Calculated properties

| Crystal | Space group | System | Functional | Remark | Result |
|---|---|---|---|---|---|
| Zn2PtO4 | Imma | temperature: 300 | Boltzmann equation in the hybrid HSE06 | - | mean lattice thermal conductivity at 300 K by the Boltzmann equation in HSE06 19.72 W/(m K); lattice thermal conductivity in its worst direction at 300 K by the Boltzmann equation in HSE06 14.18 W/(m K); ratio of the best direction's lattice thermal conductivity to the worst's at 300 K by the Boltzmann equation in HSE06 1.97; mean width of the phonons, as a share of their frequency, at 300 K by the Boltzmann equation in HSE06 1.48 %; share of the lattice thermal conductivity that is tunnelling between modes at 300 K by the Boltzmann equation in HSE06 1.70 % |
| ZnHfN2 | P3m1 | temperature: 300 | Boltzmann equation in the hybrid HSE06 | - | mean lattice thermal conductivity at 300 K by the Boltzmann equation in HSE06 9.90 W/(m K); lattice thermal conductivity in HSE06 at 300 K in the worst direction 8.20 W/(m K); ratio of the best direction's lattice thermal conductivity to the worst's at 300 K by the Boltzmann equation in HSE06 1.30; mean width of the phonons, as a share of their frequency, at 300 K by the Boltzmann equation in HSE06 2.92 %; share of the lattice thermal conductivity that is tunnelling between modes at 300 K by the Boltzmann equation in HSE06 2.03 % |
| Sc3GaZr3O12 | R3 | temperature: 300 | Boltzmann equation in the hybrid HSE06 | - | mean lattice thermal conductivity at 300 K by the Boltzmann equation in HSE06 3.58 W/(m K); lattice thermal conductivity in HSE06 at 300 K in the worst direction 3.30 W/(m K); ratio of the best direction's lattice thermal conductivity to the worst's at 300 K by the Boltzmann equation in HSE06 1.26; mean width of the phonons, as a share of their frequency, at 300 K by the Boltzmann equation in HSE06 3.24 %; share of the lattice thermal conductivity that is tunnelling between modes at 300 K by the Boltzmann equation in HSE06 23.00 % |
| alpha-cupric molybdate | - | temperature: 300 | Boltzmann equation in the hybrid HSE06 | without scattering by spins | mean lattice thermal conductivity at 300 K by the Boltzmann equation in HSE06 1.42 W/(m K); lattice thermal conductivity in its worst direction at 300 K by the Boltzmann equation in HSE06 0.88 W/(m K); ratio of the best direction's lattice thermal conductivity to the worst's at 300 K by the Boltzmann equation in HSE06 2.18 |
| CuBe2CoO4 | P-3m1 | temperature: 300 | Boltzmann equation in the hybrid HSE06 | - | mean lattice thermal conductivity at 300 K by the Boltzmann equation in HSE06 126.45 W/(m K); lattice thermal conductivity in its worst direction at 300 K by the Boltzmann equation in HSE06 62.68 W/(m K); ratio of the best direction's lattice thermal conductivity to the worst's at 300 K by the Boltzmann equation in HSE06 2.53; mean width of the phonons, as a share of their frequency, at 300 K by the Boltzmann equation in HSE06 0.31 %; share of the lattice thermal conductivity that is tunnelling between modes at 300 K by the Boltzmann equation in HSE06 0.15 % |
| CdRh2S4 | Fd-3m | temperature: 300, grain: 50 | Boltzmann equation in the hybrid HSE06 | - | mean lattice thermal conductivity at 300 K by the Boltzmann equation in HSE06 21.20 W/(m K); lattice thermal conductivity in its worst direction at 300 K by the Boltzmann equation in HSE06 21.20 W/(m K); ratio of the best direction's lattice thermal conductivity to the worst's at 300 K by the Boltzmann equation in HSE06 1.00; mean width of the phonons, as a share of their frequency, at 300 K by the Boltzmann equation in HSE06 0.31 %; share of the lattice thermal conductivity that is tunnelling between modes at 300 K by the Boltzmann equation in HSE06 1.36 %; mean lattice thermal conductivity in HSE06 at 300 K in grains of 50 nm 6.5 W/(m K) |
| HgAl2SiAs4 | I-42m | temperature: 300, grain: 50 | Boltzmann equation in the hybrid HSE06 | - | mean lattice thermal conductivity at 300 K by the Boltzmann equation in HSE06 8.71 W/(m K); lattice thermal conductivity in its worst direction at 300 K by the Boltzmann equation in HSE06 8.06 W/(m K); ratio of the best direction's lattice thermal conductivity to the worst's at 300 K by the Boltzmann equation in HSE06 1.12; mean width of the phonons, as a share of their frequency, at 300 K by the Boltzmann equation in HSE06 0.66 %; share of the lattice thermal conductivity that is tunnelling between modes at 300 K by the Boltzmann equation in HSE06 0.84 %; mean lattice thermal conductivity in HSE06 at 300 K in grains of 50 nm 3.3 W/(m K) |
| Te2O5 | P21 | temperature: 300 | Boltzmann equation in the hybrid HSE06 | - | mean lattice thermal conductivity at 300 K by the Boltzmann equation in HSE06 5.83 W/(m K); lattice thermal conductivity in HSE06 at 300 K in the worst direction 2.58 W/(m K); ratio of the lattice thermal conductivity in HSE06 at 300 K in the best direction to that in the worst 3.1; mean width of the phonons, as a share of their frequency, in HSE06 at 300 K 1.5 %; share of the lattice thermal conductivity that is tunnelling between modes at 300 K by the Boltzmann equation in HSE06 3.58 % |